First-principles data

1. MnAl [Pm-3m], +0.8% isotropic strain within the (110) plane: MACE-MPA-0 (machine-learned potential) (remark: without LO-TO splitting) highest optical phonon frequency at Γ 266 cm^-1
2. Ca₂Zn₃Si [R-3m]: DFT-PBEsol softest optical mode frequency at q = 0 (negative if unstable) 105.6 cm^-1
3. CsK₃AuCl₃ [Pm-3m]: PET-OMat-S (machine-learned potential) V/N 38 A^3/atom
4. PbTi₄O₉ [C2]: DFT-PBEsol ε(0) 29